Computed values

Q: What does ωB97M-V/C-PCM//B3LYP-D4 give for aqueous-phase B–O bond scission by H2O, assisted by H$_3$PO$_4$, in the B(OH)F–OSi(OH)$_3$ cluster model of borosilicate glass (3 extra explicit H2O, [etchant] = 1 M, associative pathway) (remark: this method missed its lab check; no saddle was found, so a constrained structure stands in for it)?
A: The fourth transition-state free energy with respect to infinitely separated reactants (boron–oxygen bond cleavage, 25 °C) is 44.1 kJ mol⁻¹.

Task: estimate the LC-ωPBE-D3(BJ)/SMD//B3LYP-D4 result for the breaking of the Si-N bond in a cluster model of SiCN, SiF$_3$-NHSi(CH$_3$)$_3$, on reaction with OH⁻ in the aqueous phase (3 extra explicit H2O, [etchant] = 1 M, associative pathway) (remark: this method missed its lab check).
Answer: fourth transition-state free energy with respect to infinitely separated reactants (silicon–nitrogen bond cleavage, 25 °C) -16.6 kJ mol⁻¹ and G$_{rel}$ of the product complex (25 °C, reference: infinitely separated reactants) -81.2 kJ mol⁻¹

Task: estimate the LC-ωPBE-D3(BJ)/SMD//B3LYP-D4 result for neutral hydrolysis of the Si–O bond in the Hf silicate model cluster SiF$_3$-OHf(OH)$_3$ in water (associative reaction in pure water with 3 more waters included explicitly) (remark: this method missed its lab check; in ωB97M-V/SMD it lies below a neighboring minimum, so is no barrier from that side; includes the metal's uptake of water; the metal may hold too few waters; forms with a further bridge, which can be much lower, were left out).
Answer: ΔG(isolated reactants → H-transfer TS4) at 25 °C -35.0 kJ mol⁻¹

Task: estimate the ωB97M-V/C-PCM//B3LYP-D4 result for water-induced Si–O bond scission in aqueous Si(OSiH$_3$)(OH)$_2$-OSiH$_3$ (a molecular model of SiO$_2$) (associative reaction in pure water with 4 more waters included explicitly) (remark: this method missed its lab check).
Answer: fourth transition-state free energy with respect to infinitely separated reactants (silicon–oxygen bond cleavage, 25 °C) 72.2 kJ mol⁻¹ and G$_{rel}$ of the product complex (25 °C, reference: infinitely separated reactants) 36.5 kJ mol⁻¹

Q: What does ωB97M-V/C-PCM//B3LYP-D4 give for the aqueous cleavage of the Si-O bond of Si(CH2CH2CF3)(OH)2-OSiH3 (a cluster model of a low-k film or a silane's monolayer) by HF with H3O⁺ (3 further explicit waters, etchant at 1 mol/L, its parts already together, associative path) (remark: this method missed its lab check)?
A: The fourth transition-state free energy with respect to infinitely separated reactants (silicon–oxygen bond cleavage, 25 °C) is 49.2 kJ mol⁻¹ and the G$_{rel}$ of the product complex (25 °C, reference: infinitely separated reactants) is 21.7 kJ mol⁻¹.

Task: estimate the LC-ωPBE-D3(BJ)/SMD//B3LYP-D4 result for aqueous-phase acidic hydrolysis of the silicon–nitrogen bond by H$_3$O⁺ in silicon nitride modeled as the SiF$_3$-NHSiF$_3$ cluster (3 extra explicit H2O, [etchant] = 1 M, associative pathway) (remark: this method missed its lab check; probably too high, as the hydronium must stay beside the bond).
Answer: fourth transition-state free energy with respect to infinitely separated reactants (silicon–nitrogen bond cleavage, 25 °C) 35.2 kJ mol⁻¹ and G$_{rel}$ of the product complex (25 °C, reference: infinitely separated reactants) 16.4 kJ mol⁻¹

Task: estimate the r²SCAN-D4/SMD//B3LYP-D4 result for Si–O bond cleavage in SiF$_3$-OSi(OH)$_3$ (a cluster model of SiO$_2$) by F⁻ in aqueous solution (2 extra explicit H2O, [etchant] = 1 M, associative pathway) (remark: this method missed its lab check; in ωB97M-V/SMD it lies below a neighboring minimum, so is no barrier from that side).
Answer: fourth transition-state free energy with respect to infinitely separated reactants (silicon–oxygen bond cleavage, 25 °C) -26.4 kJ mol⁻¹

Q: What does LC-ωPBE-D3(BJ)/SMD//B3LYP-D4 give for the aqueous cleavage of the Si-O bond of Si(OSi(OH)3)F2-OSi(OH)3 (a cluster model of SiO2) by HF2⁻ (3 extra explicit H2O, [etchant] = 1 M, associative pathway) (remark: this method missed its lab check)?
A: The fourth transition-state free energy with respect to infinitely separated reactants (silicon–oxygen bond cleavage, 25 °C) is 7.8 kJ mol⁻¹ and the G$_{rel}$ of the product complex (25 °C, reference: infinitely separated reactants) is -17.9 kJ mol⁻¹.

Task: estimate the LC-ωPBE-D3(BJ)/SMD//B3LYP-D4 result for the aqueous-phase oxidation of Si(SiH$_3$)F$_2$-SiH$_3$ (a model cluster for silicon) by HO$_2$⁻ at the Si-Si bond (1 further explicit water, etchant at 1 mol/L, multistep oxidation) (remark: this method missed its lab check; with so few waters the separated reactants lie too high, so the etchant seems too reactive).
Answer: Gibbs energy of the fourth transition state relative to the separated reactants (2 Si-O bonds form, Si-Si breaks, O-O breaks and H transfer, 25 °C) -11.4 kJ/mol and G$_{rel}$ of the product complex (25 °C, reference: infinitely separated reactants) -600.4 kJ mol⁻¹

Task: estimate the ωB97M-V/SMD//B3LYP-D4 result for the acidic hydrolysis of GeF$_3$-OSiH$_3$ (model cluster for the oxide of SiGe) at its Ge–O bond using H$_3$O⁺ in aqueous medium (3 extra explicit H2O, [etchant] = 1 M, associative pathway) (remark: this method missed its lab check; in ωB97M-V/SMD it lies below a neighboring minimum, so is no barrier from that side).
Answer: ΔG(isolated reactants → H-transfer TS4) at 25 °C -4.2 kJ mol⁻¹